First-principles data

[PBE] Sb2SeTe2, sheet, +1.5% biaxial strain in its plane: calculated electronic band gap = 0.7 eV
[revTPSS] trigonal CHfN5Nb5 [P3m1, trigonal], at p = 8 GPa: calculated electronic band gap = 0.0 eV
[GW (G0W0 from PBE)] rhombohedral AsFe2IZr2 [R3m, rhombohedral]: calculated electronic band gap = 0.2 eV
[PBEsol] cubic LiPbPd2 [Fm-3m, cubic], lattice parameters set to LiPd2Ge values: calculated electronic band gap = 0.0 eV
[r2SCAN] rutile-type O2Zr, -2.4% equibiaxial strain in (100): calculated electronic band gap = 4.1 eV; vs measured: unstrained O2Zr (phase not stated): band gap 5.8 eV
[LDA (VWN)] orthorhombic CuLaMn [Imma, orthorhombic] (remark: not the ground state): calculated electronic band gap = 0.0 eV
[HSE06@PBE] rhombohedral CaGa2O6Pb [R-3, rhombohedral], at p = 3 GPa: calculated electronic band gap = 3.8 eV
[HSE06@PBE] tetragonal Hf3O8Sn [P-4m2, tetragonal]: calculated electronic band gap = 4.4 eV
[PBE] rhombohedral Al4AsP2Sb [R3m, rhombohedral]: calculated electronic band gap = 0.4 eV
[HSE03] C, two-dimensional structure, uniaxial strain εyy = +4%, y in-plane and ⊥ shortest lattice vector: calculated electronic band gap = 0.0 eV
[PBEsol] hexagonal InO7ScZn4 [P63/mmc, hexagonal]: calculated electronic band gap = 1.3 eV
[PBEsol+SOC] rock-salt GeS, at p = 2 GPa (remark: doubtful: so small a gap may close between the k-points): calculated electronic band gap = 0.1 eV; vs measured: GeS (orthorhombic) at ambient pressure: band gap 1.6 eV (indirect)
[HSE06+D3(BJ)] cubic Cu2O [Pn-3m, cubic], -0.75% equibiaxial strain in (001): calculated electronic band gap = 2.0 eV; vs measured: unstrained Cu2O (cuprite, Pn-3m): band gap 2.2 eV
[PBE+D3(BJ)] NaH [Fm-3m]: calculated electronic band gap = 3.9 eV
[PBE0] rhombohedral Al2AsSb [R3m, rhombohedral], uniaxial ε_[11-20] = +2%, ε⊥ = 0: calculated electronic band gap = 1.6 eV
[HSE06] trigonal AlN3Sc2 [P-3m1, trigonal]: calculated electronic band gap = 1.4 eV